Simulation summary

Ag3Ga2Te6Tl [I-4, no. 82] by HSE06 => calculated smallest direct gap 0.706 eV
CaLa2O6Pb [R-3, no. 148] by B3PW91 => calculated smallest direct gap 4.939 eV, median energy of the optical transitions 9.683 eV